{"compound": "zinc-blende GaP", "space_group": "F-43m", "system": "Te(P)–V(Ga) complex, Q = -1, S = 1/2, point group ~Cs", "method": "hybrid DFT (HSE06)", "total spin population on the Ga atoms [electrons]": 0.07, "total spin population on the P atoms [electrons]": 0.91, "total spin population on the Te atoms [electrons]": 0.02}